[CCSD(T)//ωB97X-D3(BJ)] gas-phase dissociative ionization e⁻ + SnEtCl3 → SnEtCl2⁺ + Cl + 2 e⁻ (remark: not checked against measurements): thermodynamic threshold (T = 0 K) = 11.43 eV
[B2GP-PLYP-D3(BJ)//ωB97X-D3(BJ)] gas-phase dissociative ionization e⁻ + S(NHMe)(NEtMe) → S(NEtMe)⁺ + NHMe + 2 e⁻ (remark: not checked against measurements): thermodynamic threshold (T = 0 K) = 9.71 eV
[PBE0-D3(BJ)//ωB97X-D3(BJ)] gas-phase ion-pair formation e⁻ + CoCp(CO)(thf) → CoCp(CO)⁻ + THF⁺ + e⁻, thf: tetrahydrofuran (remark: not checked against measurements; a ground state's spin is unsure): thermodynamic threshold (T = 0 K) = 8.68 eV
[PBE0-D3(BJ)//ωB97X-D3(BJ)] the gas-phase ion-pair formation e⁻ + As(NMe2) → As⁻ + NMe2⁺ (rearranged) + e⁻ (remark: not checked against measurements; a ground state's spin is unsure): thermodynamic threshold (T = 0 K) = 7.30 eV